Simulation summary

BC₃Sc [Pbam, orthorhombic] by PBE -> crystal density 3.43 g/cm3, cohesive energy 7.06 eV atom⁻¹, Fermi-level density of states 0.15 per eV per atom